Simulation summary

Crystal	Symmetry	Case	Theory	Result
K₃IBr₆	P2₁/c, #14	-	r2SCAN+rVV10	E_f -1.18 eV atom⁻¹
nickel titanate	P1, #1	-	r2SCAN+U shifted to the HSE06 gap	direct absorption edge (α = 1 μm⁻¹) 3.80 eV; theoretical E_onset − Eg 0.15 eV; direct absorption edge (α = 10 μm⁻¹) 4.28 eV; α_direct at λ = 589 nm 0.00 per μm; η_max of an ideal 0.5 μm thick solar cell (direct transitions only) 0.3 %
RbCuPuCl5	C2/c	-	r2SCAN+U	saturation magnetization 0.24 T
Ti5Si2Sb2	Cmce	-	DFT (r2SCAN)	EFG tensor eigenvalue Vzz for Si 1.84 ×10²¹ V/m²; ηQ(Si) 0.33; EFG tensor eigenvalue Vzz for Sb 8.96 ×10²¹ V/m²; ηQ(Sb) 0.71; magnitude of e²qQ/h at the Sb site 118 MHz; highest ν_NQR(Sb) 32.7 MHz
MnAl2	Cmmm	-	DFT (r2SCAN)	Mn 3d PDOS at EF (states/eV/Mn atom) 0.56; Al 3p PDOS at EF (states/eV/Al atom) 0.11
Ga₈Pd₂Ni₃	Cmmm, #65	-	DFT (r2SCAN)	average Bader volume of Ni 13.1 Å³; average Bader volume of Pd 19.7 Å³; average Bader volume of Ga 14.5 Å³
Ga₄IrZr	Cmcm, #63	-	DFT (r2SCAN)	E_f -0.49 eV atom⁻¹
Ir₅Cr₂Mo	Fmm2, #42	Ir-193 Mossbauer data	DFT (r2SCAN)	⟨δ⟩ relative to Ir metal 0.77 mm/s
SrTa2O6	P-31m	-	r2SCAN + spin-orbit coupling	valence-band spin-splitting energy 0.00 meV; coefficient α of the SOC-induced valence-band spin splitting 0.00 eV Å; CB spin splitting 0.00 meV; spin-splitting parameter α of the conduction band 0.00 eV Å
AuPd₆Sr₂Ge	C2/m, #12	-	DFT (r2SCAN)	ε2^inter(0.5 eV) 38; ε2^inter(0.75 eV) 24; ε2^inter(1 eV) 18; ε2^inter(1.25 eV) 17; ε2^inter(1.5 eV) 20; ε2^inter(2 eV) 21
C₁₈H₁₇NO₄	P-1, #2	-	r2SCAN+rVV10	n(C 2p) per atom summed over filled states 2.7; normalized first moment of the occupied C 2p projected density of states about the VBM -5.55 eV; n(H 1s) per atom summed over filled states 0.7; normalized first moment of the occupied H 1s projected density of states about the VBM -6.07 eV; n(O 2p) per atom summed over filled states 4.4; normalized first moment of the occupied O 2p projected density of states about the VBM -4.66 eV
NiMg₂SbO₆	P2₁/m, #11	-	r2SCAN+U	electron DOS mass mde 1.1 m_e; effective DOS Nc (T = 300 K) 2.9e+19 cm⁻³; spacing of the two lowest conduction bands in the spin channel of the CBM 1.23 eV; absolute energy difference between the majority- and minority-spin conduction band edges 2.04 eV; valence-band hole effective mass 2.6 m_e; density-of-states mass md* for holes 1.9 m_e
Ba2AgBi3	Pmm2	-	r2SCAN+rVV10	plasma energy 2.49 eV; root-mean-square Fermi velocity 5.07 ×10⁵ m/s; resistivity–mean free path product (ρλ) 42.0 ×10⁻¹⁶ Ω m²; minimum unscreened plasma frequency 2.12 eV; maximum plasma frequency 2.91 eV; figure of merit ρλ along the optimal transport axis 30.8 ×10⁻¹⁶ Ω m²
cadmium hydroxide	Cm, #8	-	DFT (r2SCAN)	average Bader charge of Cd 1.34 e; average Bader charge of O -1.24 e; average Bader charge of H 0.57 e
Y2ZnGa3	Imm2	-	DFT (r2SCAN)	EFG tensor eigenvalue Vzz for Y -0.89 ×10²¹ V/m²; ηQ(Y) 0.02; EFG tensor eigenvalue Vzz for Zn 5.75 ×10²¹ V/m²; ηQ(Zn) 0.08; magnitude of e²qQ/h at the Zn site 17.0 MHz; highest ν_NQR(Zn) 5.08 MHz
GdCsS₄	P4/nbm, #125	-	r2SCAN+rVV10	E_f -1.46 eV atom⁻¹